Calculated properties

Formula, Symmetry, Theory, G-modulus [GPa], Tensile modulus [GPa], Lateral contraction ratio ν, Mass density [g/cc], Bulk modulus (K) [GPa], Universal anisotropy index (5G_V/G_R + K_V/K_R − 6)
Sc3CuGa2, P-3m1, r2SCAN, 43.7, 113, 0.29, 5.15, 89.4, 1.9
Sc2Ni2Au, P4/mbm, r2SCAN, 40.4, 109, 0.35, 8.40, 122, 0.30